First-principles data

Compound & Symmetry & Functional & Result \\
\hline
pentahydrite (MgSO$_4$·5H$_2$O) & - & r²SCAN+rVV10 & m$_e$* at 17° from b 0.50 m_e; electron effective mass at 9° from the normal to the bc plane 0.51 m_e; effective mass of electrons at an angle of 14° to the normal of the ab plane 0.54 m_e \\
RbAuP & Cmce, #64 & r²SCAN+rVV10 & electron mass parallel to the a-axis 0.31 m_e; effective electron mass in the c direction 0.88 m_e; effective mass of electrons along the crystallographic b axis 1.0 m_e \\